First-principles data

Formula & Space group & Case & Functional & Remark & Result & expt. \\
\hline
Li$_2$Fe$_3$VO$_8$ & P6$_3$mc & neutral vanadium-on-iron antisite defect, 28-site supercell & GGA-PBEsol & doubtful & average outward breathing displacement of the defect's nearest neighbours 0.020 Å; largest atomic shift in the host crystal 0.128 Å & - \\
In$_4$Se$_3$S & Cm & freestanding sheet, 1L & r²SCAN+D4 & doubtful & conduction band minimum below the vacuum level 4.25 eV & - \\
Sn$_4$SO$_3$ & - & freestanding sheet & GGA-PBEsol & - & heat of formation -0.94 eV atom⁻¹ & - \\
Si$_2$CGe & P$\bar{4}$m2 & neutral Li$_{i}$ defect, 32-site supercell & r²SCAN+D3(BJ)-ATM+SOC & - & electronic DOS in a window of about ±0.4 eV centered on the Fermi energy 0.135 states/eV per atom & - \\
Al$_3$GaTe$_2$Se$_2$ & C2 & - & MACE-MPA-0 (machine-learned potential) & - & highest phonon frequency at q = 0 for the cell used in the calculation 319.9 1/cm & - \\
Cd$_2$Zn$_3$S$_3$Se$_2$ & R3m & - & GGA-PBEsol & - & length of lattice vector a 3.993 Å; c-axis length 49.25 Å; mass density 4.945 g cm⁻³; mean nearest-neighbour (NN) spacing 2.377 Å; shortest nearest-neighbor distance 2.308 Å & - \\
GeHf$_5$N$_8$ & I$\bar{4}$ & neutral H$_{i}$ defect, 28-atom supercell, referenced to the pure elements & GGA-PBE & - & energy of formation 0.78 eV & - \\
B2 NiMn & Pm$\bar{3}$m & (110) facet, slab thickness = 4.1 Å & GGA-PBE & - & magnetization M 2.26 μB per atom & - \\
CuZnS$_4$ & P2$_1$/c & - & GGA-PBEsol & - & electronic DOS in a window of about ±0.4 eV centered on the Fermi energy 0.342 states/eV per atom & - \\
Mo3S4Te2 & - & neutral S vacancy (site 3 of 4) in a sheet, 27-atom cell & HSE & doubtful & ionization energy 4.65 eV & - \\
TiNbMo$_2$ & Imm2 & (010) facet, slab thickness = 4.4 Å & r²SCAN+rVV10 & doubtful: it includes the strain energy of another functional's geometry & γ$_{surf}$ 2.81 J/m^2 & - \\
CdMgSSe & P3m1 & - & GGA-PBEsol & - & calculated largest energy gap near the Fermi level 1.492 eV; calculated energy gap between occupied and unoccupied states 1.492 eV & - \\
O2-lithium cobalt dioxide & - & - & HSE03 & - & calculated min. direct gap 3.952 eV & - \\
fluorite-type CoSi$_2$ & Fm$\bar{3}$m & - & revTPSS & - & electronic DOS in a window of about ±0.4 eV centered on the Fermi energy 0.358 states/eV per atom & - \\
PtNiSi$_2$ & Pmc2$_1$ & (010) facet, slab thickness = 11.7 Å & r²SCAN+rVV10+SOC & - & calculated energy band gap 0.00 eV & - \\
Be2BrCl3 & Cm & - & rev-vdW-DF2 & - & compression modulus 13 GPa & - \\
Al$_5$PAs$_3$Sb & R3m & - & GGA-PBE & doubtful & ε$_s$ 12.0 & - \\
MgZn$_3$O$_4$ & Amm2 & neutral V$_{O}$ defect (next to 2 Mg and 2 Zn), 32-atom supercell, referenced to the pure elements & PBE+D3(BJ) & doubtful: it includes the strain energy of another functional's geometry & energy of formation 4.97 eV & - \\
Y2Sc6AlGaN10 & P1 & - & GGA-PBEsol & doubtful: the gap is so narrow that the bands may be inverted & CBM effective mass 0.26 m₀ & - \\
Sc2GaAlN4 & R3m & neutral Sc-on-Ga antisite, 32-atom cell, from the pure elements & DFT-LDA & doubtful: it includes the strain energy of another functional's geometry & energy of formation -4.19 eV & - \\
alpha-quartz SiO$_2$ & - & (0001) facet, slab thickness = 7.3 Å & RPBE+D3 & - & conduction band minimum below the vacuum level 4.58 eV & SiO2 (amorphous): electron affinity = 0.9 eV (298 K) \\
Ga$_3$AlAsSb$_3$ & P3m1 & - & GGA-PBE & - & electronic DOS in a window of about ±0.4 eV centered on the Fermi energy 0.050 states/eV per atom & - \\
HfZr$_2$CN$_2$ & P$\bar{3}$m1 & (10$\bar{1}$0) facet, slab thickness = 11.2 Å & GGA-PBEsol & - & γ$_{surf}$ 2.96 J/m^2 & - \\
SiGe$_5$N$_8$ & Pm & neutral V$_{Ge}$ defect (site 3 of 5), 28-site supercell & GGA-PBEsol & - & average outward breathing displacement of the defect's nearest neighbours 0.021 Å; largest atomic shift in the host crystal 0.217 Å & - \\
HfZrO$_4$ & P$\bar{4}$2$_1$m & (001) facet, slab thickness = 12.9 Å & r²SCAN & - & conduction band minimum below the vacuum level 1.77 eV & - \\
BaTiO$_3$ & Amm2 & Nb$_{Ti}$ defect, +0.5% biaxial strain in the (001) plane, 1/6 doping & GGA-PBE & - & calculated largest energy gap near the Fermi level 1.937 eV; calculated energy gap between occupied and unoccupied states 0.000 eV & undoped BaTiO3 (tetragonal, P4mm): band gap = 3.2 eV (approximate) \\
ZrGeTe4 & Cmc21 & (110) surface, 7.7 Å film & DFT-LDA & - & ionization energy 4.98 eV & - \\
TiSnO4 & Cmmm & - & GGA-PBEsol & - & length of lattice vector a 6.633 Å; lattice constant b 6.653 Å; c-axis length 3.071 Å; mass density 5.651 g cm⁻³; mean nearest-neighbour (NN) spacing 1.980 Å; mean nearest-neighbour (NN) distance of tin for a coordination number of 6 2.061 Å & - \\
InGa$_2$AlP$_4$ & R3m & - & HSE06@PBE & - & calculated largest energy gap near the Fermi level 1.740 eV; calculated energy gap between occupied and unoccupied states 1.740 eV & - \\
Mg$_2$Zn$_2$H$_5$F$_3$ & Cm & - & RPBE & doubtful: it includes the strain energy of another functional's geometry & heat of formation -1.03 eV atom⁻¹ & - \\
PdPt$_3$Ge$_4$ & Pm & - & GGA-PBEsol & - & mass density 12.67 g cm⁻³; mean nearest-neighbour (NN) spacing 2.487 Å; length of lattice vector a 5.728 Å; lattice constant b 3.673 Å; c-axis length 6.120 Å; ∠(a, c) of the conventional cell 90.06 ° & - \\
Fe3Pt3SbAs2 & P-62m & - & GGA-PBEsol & doubtful: it includes the strain energy of another functional's geometry & mixing energy relative to FePtAs and FePtSb in the P$\bar{6}$2m structure 16.47 meV/atom & - \\